Calculated properties

PBE+D3(BJ) run on ordered Ge₀.₅Si₀.₅O₂ (P2₁), (1 0 0) slab, 4.4 Å thin film finished: valence band maximum below the vacuum level = 8.34 eV
DFT-PBE run on wolframite indium tantalate (P2/c), (0 0 1) slab, 10.4 Å thin film finished: valence band maximum below the vacuum level = 6.72 eV
HSE06@PBE run on Ga₂AlP₃ (P3m1), (11-20) slab, 3.9 Å thin film finished: valence band maximum below the vacuum level = 6.19 eV
PBE0@PBE run on Sb₂SSeTe, free-standing 2D crystal (remark: doubtful) finished: valence band maximum below the vacuum level = 5.64 eV
HSE06+D3(BJ) run on RbKH2 (R-3m), (11-20) surface, 8.3 Å film finished: valence band maximum below the vacuum level = 4.02 eV
HSE06@PBE run on WSeS (C2/m), sheet, 4 layers finished: valence band maximum below the vacuum level = 5.11 eV
revPBE run on Bi₃SbSe₃Te₃, Vac(Te)⁰ (next to 3 Bi) in a sheet, 20-atom supercell (remark: doubtful) finished: valence band maximum below the vacuum level = 4.72 eV
DFT-PBE run on wurtzite gallium(III) arsenide, (10-10) slab, 14.1 Å thin film finished: valence band maximum below the vacuum level = 4.89 eV; vs measured: GaAs (F-43m): ionisation energy 5.5 eV (photoemission threshold)
DFT-PBE run on InAl₂P₃ (P3m1), (11-20) slab, 4.0 Å thin film finished: valence band maximum below the vacuum level = 5.85 eV
PBE+D3 run on KAg₂AsO₄ (I-42m), (1 0 0) slab, 14.7 Å thin film finished: valence band maximum below the vacuum level = 5.24 eV
DFT-PBE run on KNaSe (F-43m), (1 1 0) slab, 12.9 Å thin film finished: valence band maximum below the vacuum level = 3.96 eV
DFT (r2SCAN) run on monoclinic zirconium oxide (P2₁/c), (0 0 1) slab, 5.2 Å thin film finished: valence band maximum below the vacuum level = 7.40 eV